DFT results

formula & case & functional & remark & thermochemical threshold energy at 0 K [eV] \\
\hline
gas-phase dissociative ionization e⁻ + As(OMe)3 → As(OMe)2 + OCH3⁺ (rearranged) + 2 e⁻ & - & ωB97M-V//ωB97X-D3(BJ) & not checked against measurements & 10.44 \\
gas-phase dissociative electron attachment e⁻ + GeHMe2 → GeMe2 + H⁻ & - & CCSD(T)//ωB97X-D3(BJ) & not checked against measurements; a structure keeps a stray imaginary mode & 1.57 \\
e + In(NH2)2 → NH2 + In(NH2)+ + 2e (dissociative ionization, gas phase) & - & ωB97M-V//ωB97X-D3(BJ) & not checked against measurements & 9.11 \\
F⁺ fragment ion production via e⁻ + SiF3O → SiOF2 + F⁺ + 2e⁻ in the gas phase & - & CCSD(T)//ωB97X-D3(BJ) & not checked against measurements & 21.53 \\
gas-phase dissociative electron attachment e⁻ + Ge(SiMe3)Cl3 → GeCl3⁻ + SiMe3 & - & B2GP-PLYP-D3(BJ)//ωB97X-D3(BJ) & not checked against measurements & -0.33 \\
gas-phase dissociative ionization e⁻ + AlCl3(thf) → AlCl3⁺ + THF + 2 e⁻ & thf: tetrahydrofuran & r²SCAN-D4//ωB97X-D3(BJ) & not checked against measurements & 12.71 \\
e + B(SH)3 → SH + B(SH)2+ + 2e (dissociative ionization, gas phase) & - & B2GP-PLYP-D3(BJ)//ωB97X-D3(BJ) & not checked against measurements & 11.15 \\
gas-phase ion-pair formation e⁻ + Sc(MeCp) → Sc⁺ + MeCp⁻ + e⁻ & - & ωB97M-V//ωB97X-D3(BJ) & not checked against measurements & 8.18 \\
MoCl(CO)2⁻ formation by electron attachment to gas-phase MoCl2(CO)2 with loss of a neutral chlorine atom & - & r²SCAN-D4//ωB97X-D3(BJ) & not checked against measurements & 1.66 \\
the gas-phase dissociative ionization e⁻ + BMe2Et → BMeEt⁺ + CH3 + 2 e⁻ & - & r²SCAN-D4//ωB97X-D3(BJ) & not checked against measurements & 10.10 \\
the gas-phase ion-pair formation e⁻ + AlF(OH) → Al(OH)⁺ + F⁻ + e⁻ & - & B2GP-PLYP-D3(BJ)//ωB97X-D3(BJ) & not checked against measurements & 10.15 \\
the gas-phase dissociative ionization e⁻ + ZnMe(NSi2H6) → ZnMe⁺ + NSi2H6 + 2 e⁻ & - & PBE0-D3(BJ)//ωB97X-D3(BJ) & not checked against measurements & 11.24 \\
gas-phase dissociative ionization e⁻ + AlCpH2 → AlH2 + Cp⁺ + 2 e⁻ & - & PBE0-D3(BJ)//ωB97X-D3(BJ) & not checked against measurements & 11.58 \\
the gas-phase ion-pair formation e⁻ + CBrI3 → CBrI2⁺ + I⁻ + e⁻ & - & B2GP-PLYP-D3(BJ)//ωB97X-D3(BJ) & not checked against measurements & 6.23 \\
the gas-phase dissociative ionization e⁻ + Al(OiPr)3 → Al(OiPr)2 + OiPr⁺ (rearranged) + 2 e⁻ & - & B2GP-PLYP-D3(BJ)//ωB97X-D3(BJ) & not checked against measurements & 10.63 \\
gas-phase dissociative electron attachment e⁻ + SnMe(NMe2)2 → SnMe(NMe2) + NMe2⁻ & - & PBE0-D3(BJ)//ωB97X-D3(BJ) & not checked against measurements & 0.62 \\